Calculated properties

Crystal, Space group, Theory, Result
Ca4 N1 Sn2, I41/amd, r2SCAN, nearest neighbours (Ca–N) 2.37 Å; nearest neighbours (Sn–Sn) 3.34 Å
Rb3Ca2PuO6, C2/m, r2SCAN, nearest neighbours (Pu–O) 2.17 Å; nearest neighbours (Ca–O) 2.40 Å; nearest neighbours (Rb–O) 2.84 Å
ZrGeF6, Fm-3m, r2SCAN, nearest neighbours (Zr–F) 2.02 Å; nearest neighbours (Ge–F) 2.24 Å
Au4 Pd1 Zn1, C2/m, r2SCAN, nearest neighbours (Au–Zn) 2.80 Å; nearest neighbours (Pd–Au) 2.80 Å
Ba2 O3 Zr1, Immm, r2SCAN, nearest neighbours (Zr–O) 2.09 Å; nearest neighbours (Ba–O) 2.74 Å
Ag10 Ca1 Sr1, Pmmm, r2SCAN, nearest neighbours (Ag–Ag) 2.80 Å; nearest neighbours (Ca–Ag) 3.18 Å; nearest neighbours (Sr–Ag) 3.29 Å
Bi2 Cl7 K1, P-1, r2SCAN+rVV10, nearest neighbours (Bi–Cl) 2.55 Å; nearest neighbours (K–Cl) 3.19 Å
YCuAl3, Pnma, r2SCAN, nearest neighbours (Cu–Al) 2.40 Å; nearest neighbours (Y–Cu) 3.06 Å
Cs3 Nb2 Se11, P21/c, r2SCAN+rVV10, nearest neighbours (Nb–Se) 2.35 Å; nearest neighbours (Se–Se) 2.36 Å; nearest neighbours (Cs–Se) 3.50 Å
CeIrGe3, I4mm, r2SCAN, nearest neighbours (Ir–Ge) 2.39 Å; nearest neighbours (Ce–Ge) 3.22 Å
Sr3MgPtO6, R-3c, r2SCAN, nearest neighbours (Pt–O) 2.03 Å; nearest neighbours (Mg–O) 2.16 Å; nearest neighbours (Sr–O) 2.47 Å
As1 Cl6 Rb1 Sr1, P312, r2SCAN+rVV10, nearest neighbours (As–Cl) 2.51 Å; nearest neighbours (Sr–Cl) 2.87 Å; nearest neighbours (Rb–Cl) 3.24 Å
Al1 O1 Sr3, Pm-3m, r2SCAN+rVV10, nearest neighbours (Sr–O) 2.57 Å; nearest neighbours (Sr–Al) 3.64 Å
Sc5 Se5 Te1, C2/m, r2SCAN, nearest neighbours (Sc–Se) 2.66 Å; nearest neighbours (Sc–Te) 2.77 Å
Ba2AuIn, P4/mmm, r2SCAN, nearest neighbours (Ba–Au) 3.47 Å; nearest neighbours (Ba–In) 3.69 Å
Pd7 Si2 Sr3, R-3m, r2SCAN, nearest neighbours (Pd–Si) 2.39 Å; nearest neighbours (Pd–Pd) 2.84 Å; nearest neighbours (Sr–Si) 3.31 Å; nearest neighbours (Sr–Pd) 3.35 Å
Cu1 Ga4 Pd3 Sr2, P-4m2, r2SCAN, nearest neighbours (Cu–Ga) 2.50 Å; nearest neighbours (Pd–Ga) 2.50 Å; nearest neighbours (Sr–Pd) 3.31 Å
Si2 Ta1 Zr2, P4/mbm, r2SCAN, nearest neighbours (Si–Si) 2.43 Å; nearest neighbours (Zr–Si) 2.69 Å; nearest neighbours (Ta–Si) 2.71 Å
Al2 Ca1 Pt1, Cmcm, r2SCAN, nearest neighbours (Pt–Al) 2.54 Å; nearest neighbours (Ca–Pt) 2.90 Å
Cu1 S2 Zn1, R3m, r2SCAN, nearest neighbours (Cu–S) 2.26 Å; nearest neighbours (Zn–S) 2.30 Å
Br3 Cs3 I6 Sb2, P-3m1, r2SCAN+rVV10, nearest neighbours (Sb–I) 2.87 Å; nearest neighbours (Sb–Br) 2.96 Å; nearest neighbours (Cs–Br) 3.95 Å; nearest neighbours (Cs–I) 4.09 Å
Al2 Co2 Y1, I4/mmm, r2SCAN, nearest neighbours (Co–Co) 2.17 Å; nearest neighbours (Co–Al) 2.45 Å; nearest neighbours (Y–Co) 3.05 Å
Ca1 Ga4, I4/mmm, r2SCAN, nearest neighbours (Ga–Ga) 2.44 Å; nearest neighbours (Ca–Ga) 3.29 Å
O3 Pt1 Yb1, Cmcm, r2SCAN, nearest neighbours (Pt–O) 2.01 Å; nearest neighbours (Yb–O) 2.27 Å
K1 S2 U1, R-3m, r2SCAN+rVV10, nearest neighbours (U–S) 2.82 Å; nearest neighbours (K–S) 3.17 Å
Y8RhPd2, C2/m, r2SCAN, nearest neighbours (Y–Pd) 2.79 Å; nearest neighbours (Y–Rh) 2.91 Å
Co2 Ga8 Ni1, Cmmm, r2SCAN, nearest neighbours (Co–Ga) 2.36 Å; nearest neighbours (Ni–Ga) 2.44 Å
Co1 Ru1 S4, P21/c, r2SCAN, nearest neighbours (S–S) 2.19 Å; nearest neighbours (Co–S) 2.24 Å; nearest neighbours (Ru–S) 2.34 Å
C28H30MnN4O8, P-1, r2SCAN+rVV10, nearest neighbours (Mn–O) 2.09 Å
Cl9 In1 Tl3 V2, C2/m, r2SCAN+U+rVV10, nearest neighbours (V–Cl) 2.35 Å; nearest neighbours (In–Cl) 2.96 Å; nearest neighbours (Tl–Cl) 3.30 Å
Mn2Au6In, C2/m, r2SCAN, nearest neighbours (Mn–Au) 2.79 Å; nearest neighbours (Au–In) 2.81 Å
Al2 Cu1 Hf1, Cmcm, r2SCAN, nearest neighbours (Cu–Al) 2.48 Å; nearest neighbours (Hf–Cu) 2.81 Å